First-principles data

monoclinic LN (C2/m) (+0.8% axial strain in the [100] direction) was studied in GGA-PBEsol, where its longest Li bond length in the first coordination shell equals 2.087 Å and its mean transverse strain ε_trans equals -0.132 %.